1. tetragonal InBP2 (P-4m2): rSCAN (remark: doubtful: the cell and its end members may not have kept one structure) energy of mixing from InP and BP in the F-43m structure 414.7 meV/atom